| Crystal | Space group | System | Method | Result |
|---|---|---|---|---|
| LaOs2Si2 | I4/mmm | on the lattice of TbOs2Si2 | GGA-PBEsol | avg. NN distance r_NN 2.523 Å; La-site bond length averaged over the 16 nearest neighbours 3.167 Å |
| HfW3C2As2 | P3m1 | on the lattice of HfTa3C2As2 | r²SCAN | avg. NN distance r_NN 2.317 Å; W-site bond length averaged over the 3 nearest neighbours 2.184 Å |
| Mo₂Ni | I4/mcm | in the unit cell of Ta₂Ni | r²SCAN | avg. NN distance r_NN 2.513 Å; Mo-site bond length averaged over the 15 nearest neighbours 2.983 Å |
| In₂BNP₂ | Cm | in the unit cell of Ga₂BNP₂ | GGA-PBEsol | avg. NN distance r_NN 1.822 Å; average distance from the In site to its first coordination shell 2.069 Å |